Simulation summary

Compound  Space group  Theory  Remark  Result
Zn3Al5  R-3m, rhombohedral  MACE-MPA-0 (machine-learned potential)  -  GH 16.90 GPa; isotropic Young's modulus in the Voigt–Reuss–Hill (VRH) scheme 46.98 GPa; C11 89.78 GPa; C12 56.82 GPa; C13 64.61 GPa; C33 87.11 GPa
Au3Cu2Zn3  P-62m, hexagonal  PET-OMat-S (machine-learned potential)  -  GH 34.13 GPa; isotropic Young's modulus in the Voigt–Reuss–Hill (VRH) scheme 92.84 GPa; C11 146.7 GPa; C12 74.32 GPa; C13 100.5 GPa; C33 162.3 GPa
CsPbI3  Cmcm, orthorhombic  DFT-r2SCAN  -  GH 6.47 GPa; isotropic Young's modulus in the Voigt–Reuss–Hill (VRH) scheme 16.94 GPa; ν_VRH 0.309; polycrystalline P-wave velocity 2.143 km/s; polycrystalline shear wave velocity 1.127 km/s; ΘD (elastic) 104.0 K
KTlInTiCl6  R3, rhombohedral  MACE-MPA-0 (machine-learned potential)  -  GH 5.26 GPa; isotropic Young's modulus in the Voigt–Reuss–Hill (VRH) scheme 14.39 GPa; maximum phonon frequency at Γ (simulation cell) 248.7 1/cm; mixing energy relative to Tl2InTiCl6 and K2InTiCl6 in the R-3 structure 0.999 meV per atom; ν_VRH 0.368; polycrystalline P-wave velocity 2.755 km/s
Sr2Mn4Si3Ge  Amm2, orthorhombic  SevenNet-l3i5 (machine-learned potential)  doubtful: it relaxed to a cell whose proportions differ from the given one's by over 8%  GH 43.16 GPa; isotropic Young's modulus in the Voigt–Reuss–Hill (VRH) scheme 104.5 GPa; maximum phonon frequency at Γ (simulation cell) 340.3 1/cm; mixing energy relative to SrMn2Ge2 and SrMn2Si2 in the I4/mmm structure -1.076 meV per atom; ν_VRH 0.210; polycrystalline P-wave velocity 4.841 km/s
CuInSbS4  Imma  PET-OMat-S (machine-learned potential)  -  GH 25.35 GPa; isotropic Young's modulus in the Voigt–Reuss–Hill (VRH) scheme 67.50 GPa; maximum phonon frequency at Γ (simulation cell) 313.8 1/cm; ν_VRH 0.331; polycrystalline P-wave velocity 4.637 km/s; polycrystalline shear wave velocity 2.330 km/s
CoNi3B4  Cm, monoclinic  SevenNet-l3i5 (machine-learned potential)  -  GH 82.45 GPa; isotropic Young's modulus in the Voigt–Reuss–Hill (VRH) scheme 225.8 GPa; maximum phonon frequency at Γ (simulation cell) 739.6 1/cm; mixing energy relative to NiB and CoB in the Cmcm structure 6.670 meV per atom; ν_VRH 0.369; polycrystalline P-wave velocity 7.419 km/s
LiNaPb2Br6  R3, rhombohedral  PET-OMat-S+D3(BJ) (machine-learned potential)  -  GH 7.08 GPa; isotropic Young's modulus in the Voigt–Reuss–Hill (VRH) scheme 19.07 GPa; C11 31.03 GPa; C12 18.98 GPa; C13 16.07 GPa; C33 25.29 GPa
Ti4MoC5  R-3m, rhombohedral  GFN1-xTB (tight binding)  -  GH 127.9 GPa; isotropic Young's modulus in the Voigt–Reuss–Hill (VRH) scheme 324.6 GPa; C11 415.3 GPa; C12 151.2 GPa; C13 151.9 GPa; C33 372.8 GPa
ordered Zr1.75Ti0.25O  P3m1, trigonal  SevenNet-l3i5 (machine-learned potential)  doubtful: it relaxed to a cell whose proportions differ from the given one's by over 8%  GH 43.13 GPa; isotropic Young's modulus in the Voigt–Reuss–Hill (VRH) scheme 119.5 GPa; maximum phonon frequency at Γ (simulation cell) 492.7 1/cm; mixing energy relative to Ti2O and Zr2O in the P-3m1 structure -10.88 meV per atom; ν_VRH 0.386; polycrystalline P-wave velocity 5.868 km/s
TaWMo2  P4/mmm, tetragonal  PET-MAD-S 1.6 (machine-learned potential)  -  GH 98.40 GPa; isotropic Young's modulus in the Voigt–Reuss–Hill (VRH) scheme 253.2 GPa; C11 346.6 GPa; C12 123.8 GPa; C13 128.1 GPa; C33 328.8 GPa
Ba3Sr2In4  P-3m1, trigonal  MACE-MPA-0 (machine-learned potential)  -  GH 11.53 GPa; isotropic Young's modulus in the Voigt–Reuss–Hill (VRH) scheme 29.05 GPa; C11 39.46 GPa; C12 19.59 GPa; C13 5.99 GPa; C33 40.43 GPa
RhCoNiAl3  P3m1, trigonal  MACE-MPA-0 (machine-learned potential)  -  GH 77.73 GPa; isotropic Young's modulus in the Voigt–Reuss–Hill (VRH) scheme 204.2 GPa; C11 308.1 GPa; C12 127.0 GPa; C13 107.2 GPa; C33 341.5 GPa
LaAg2Zn  R-3m, rhombohedral  PET-OMAD-S (machine-learned potential)  -  GH 19.16 GPa; isotropic Young's modulus in the Voigt–Reuss–Hill (VRH) scheme 52.25 GPa; C11 104.7 GPa; C12 59.60 GPa; C13 39.98 GPa; C33 91.70 GPa
Pd2Au2AgCu2  C2/m  EAM (force field)  -  GH 37.58 GPa; isotropic Young's modulus in the Voigt–Reuss–Hill (VRH) scheme 104.2 GPa; ν_VRH 0.387; polycrystalline P-wave velocity 3.897 km/s; polycrystalline shear wave velocity 1.676 km/s; ΘD (elastic) 229.0 K
NbCrGaC  P63mc, hexagonal  SevenNet-l3i5 (machine-learned potential)  -  GH 59.16 GPa; isotropic Young's modulus in the Voigt–Reuss–Hill (VRH) scheme 158.9 GPa; C11 248.0 GPa; C12 139.8 GPa; C13 126.1 GPa; C33 235.8 GPa